Within PBEsol+D3, Pb at the Al position (PbAl) (site 4 of 4) in Al$_{2}$GaN$_{3}$ (space group Cm) (substitution level 1/12) is found to have a net spin moment of the cell of 0.926 μB and a largest spin moment on one atom of 0.201 μB.